Simulation summary

AlTiN2 (P4/mmm) | PET-OMat-S (machine-learned potential) | E_form: -1.36 eV/atom
Al2AsP (P3m1) | HSE06@PBE | calculated band-gap energy: 1.93 eV
TaNbN2 (Pmma) | MACE-MPA-0 (machine-learned potential) | volume per atom: 10.8 Å3/atom
SnSiO4 (P-42_1m), -0.75% (001) biaxial strain | HSE06@PBE | calculated minimum direct band gap: 3.649 eV
LiBiI4 (C2/m) | PBE+D3(BJ) | lowest zone-center optical phonon frequency (negative if imaginary): 39.34 cm^-1
AlGa2Sc3N6 (Cm), +1.6% (100) biaxial strain | SevenNet-l3i5 (machine-learned potential) | volume per atom: 12.8 Å3/atom
cubic BaZrO3 (Pm-3m), +0.8% uniaxial strain along [111] | GW (G0W0 from LDA) | calculated minimum direct band gap: 5.108 eV; vs lab value: unstrained BaZrO3 (cubic perovskite, Pm-3m): smallest direct gap 5.3 eV (Gamma-Gamma)
GaMnSe2Br (P2/m) | MACE-MPA-0 (machine-learned potential) (remark: not the ground state) | volume per atom: 25.4 Å3/atom
FeIr2Ni4Ge (P4/mmm), -1.5% biaxial strain in the (100) plane, other dimensions held | GGA-PBE | magnetic moment per atom: 0.68 μB per atom
Zr2HfSiO8 (Amm2), constrained to the HfZr2TiO8 lattice | LAK (remark: doubtful) | hole eff. mass (directional harmonic avg.): 2.999 m0
Hf2S3Se (P3m1) | PBE+D3(BJ) | ρ_calc: 6.510 g/cm³ | mean distance to the closest neighbouring atom: 2.563 Å | a: 3.637 Å | avg. NN distance at the Hf site (6 neighbors): 2.575 Å
PtMn3 (P6_3/mmc), uniaxially strained by +3% along [1-100] | LDA | a: 5.219 Å | lattice constant c: 3.940 Å | ρ_calc: 13.12 g/cm³ | mean distance to the closest neighbouring atom: 2.381 Å | minimum first-shell distance around Mn: 2.325 Å | distance from Mn to its farthest first-shell neighbor: 2.887 Å